Within r2SCAN+D3(BJ), WMoSe3Te [P3m1] (-1.2% biaxial strain in the (0001) plane) is found to have a cell volume per atom of 21.3 Å³ per atom.
Within PBEsol, ScInN2 [R-3m] (biaxial ε_∥ = +2%, (10-10) plane) is found to have a cell volume per atom of 12.4 Å³ per atom.